Simulation summary

## Pd4Cu2Au5 in C2/m
r²SCAN results
mean Bader charge on palladium atoms: -0.03 e
mean Bader charge on copper atoms: 0.35 e
mean Bader charge on gold atoms: -0.11 e

## Fr2PbI2Cl2 in I4/mmm
r2SCAN+rVV10 results
mean Bader charge on francium atoms: 0.85 e
mean Bader charge on lead atoms: 1.20 e
mean Bader charge on iodine atoms: -0.71 e
mean Bader charge on chlorine atoms: -0.75 e

## Sc2Zr4Sn3N3 in C2/c
r²SCAN results
mean Bader charge on scandium atoms: 1.56 e
mean Bader charge on zirconium atoms: 1.52 e
mean Bader charge on tin atoms: -1.07 e
mean Bader charge on nitrogen atoms: -1.99 e

## Sr5Ru2N6 in C2/c
r²SCAN results
mean Bader charge on strontium atoms: 1.42 e
mean Bader charge on ruthenium atoms: 0.91 e
mean Bader charge on nitrogen atoms: -1.49 e

## Cd6NiO8 in Fm-3m
r2SCAN+U results
mean Bader charge on cadmium atoms: 1.27 e
mean Bader charge on nickel atoms: 1.53 e
mean Bader charge on oxygen atoms: -1.14 e

## CaMnP4O12 in C2/c
r2SCAN+U results
mean Bader charge on calcium atoms: 1.69 e
mean Bader charge on manganese atoms: 1.64 e
mean Bader charge on phosphorus atoms: 3.88 e
mean Bader charge on oxygen atoms: -1.57 e

## ScVAl in Imma
r²SCAN results
mean Bader charge on scandium atoms: 1.40 e
mean Bader charge on vanadium atoms: -0.35 e
mean Bader charge on aluminum atoms: -1.06 e

## Fr2NaPuAt6 in Fm-3m
r2SCAN+rVV10 results
mean Bader charge on francium atoms: 0.85 e
mean Bader charge on sodium atoms: 0.85 e
mean Bader charge on plutonium atoms: 1.67 e
mean Bader charge on astatine atoms: -0.70 e